Cu (Fm-3m), atomic S_ads on the (100) face, unreconstructed, with the step along [011], on the vicinal (9 -1 1) surface with terraces 11.4 Å wide, one S per 7.6 Å of step, with S in the terrace's middle, bonded to 4 Cu of the terrace; GGA-PBEsol (remark: converged only to about 0.04 eV); change in the work function from the clean surface's 0.15 eV